First-principles data

UPd5Al2 (I4/mmm), +2.25% biaxial strain in the (110) plane by r2SCAN-L -> average DOS within approximately ±0.2 eV of the Fermi level 0.743 states/eV per atom, spin polarization around the Fermi energy 69.08 %, largest on-site spin moment 2.385 μ_B
Cr4Zn2CP (P-3m1) by r2SCAN (remark: doubtful: it relaxed to a cell whose proportions differ from the given one's by over 8%) -> average DOS within approximately ±0.2 eV of the Fermi level 0.687 states/eV per atom, spin polarization around the Fermi energy 46.18 %, largest on-site spin moment 2.781 μ_B
Pt3In (I4/mmm), +2.4% [110] uniaxial strain by r2SCAN -> average DOS within approximately ±0.2 eV of the Fermi level 0.831 states/eV per atom, mean magnitude of the group velocity on the Fermi surface 3.495 10⁵ m/s, strain energy per atom 3.465 meV atom⁻¹, σ_uniaxial (tensile > 0) 2.589 GPa
W2VS3Se3 (Cm), +1.5% (100) biaxial strain by rev-vdW-DF2 -> average DOS within approximately ±0.2 eV of the Fermi level 0.410 states/eV per atom, strain energy per atom 3.045 meV atom⁻¹, mean in-plane normal stress in the tension-positive convention 1.778 GPa
ordered HfIn0.8Al0.2 (P4/mmm) by r2SCAN -> average DOS within approximately ±0.2 eV of the Fermi level 0.607 states/eV per atom
Cu6Sn (R-3m) by r2SCAN+D3(BJ) -> average DOS within approximately ±0.2 eV of the Fermi level 0.280 states/eV per atom
HfTaS2Se2 (C2/m) by LAK -> average DOS within approximately ±0.2 eV of the Fermi level 0.352 states/eV per atom
Rb2ScRuO6 (Fm-3m), lattice fixed to that of K2ScRuO6 by LDA (VWN) -> average DOS within approximately ±0.2 eV of the Fermi level 0.380 states/eV per atom